CuRh5Mn2B2 (No. 127) by r2SCAN meta-GGA → total magnetic moment per atom 0.00 μB per atom
LiNb10O18 (P21/c) by r2SCAN meta-GGA → total magnetic moment per atom 0.00 μB per atom
Nb3Cr3N (Fd-3m) by r2SCAN meta-GGA → total magnetic moment per atom 0.10 μB per atom
SnUIn2Br8 (No. 2) by r2SCAN+U → total magnetic moment per atom 0.17 μB per atom
Tl2Mn2SbSe6 (C2/m) by r2SCAN+rVV10 → total magnetic moment per atom 0.64 μB per atom
Co9CeGe4 (No. 140) by r2SCAN meta-GGA → total magnetic moment per atom 0.99 μB per atom
Co2MgLa2 (No. 71) by r2SCAN meta-GGA → total magnetic moment per atom 0.00 μB per atom
NpCu2Sr2Se5 (No. 12) by r2SCAN+rVV10 → total magnetic moment per atom 0.00 μB per atom